We ran rev-vdW-DF2 on Al(N(CH3)2)Cl2 adspecies on the Al-terminated (10-11) surface of Ni2Al3 (remark: this method missed its lab check on binding energies) and found that its Gibbs adsorption energy within the harmonic approximation at 200 °C and 10 Pa is -1.46 eV, its Gibbs adsorption energy within the harmonic approximation at 300 °C and 10 Pa is -1.17 eV and its Gibbs adsorption energy within the harmonic approximation at 400 °C and 10 Pa is -0.89 eV.